Q: What does r2SCAN give for orthorhombic Al₃Ga₃Sb₄As₂ (Pmm2, #25)?
A: The cell volume per atom is 27 Å3/atom.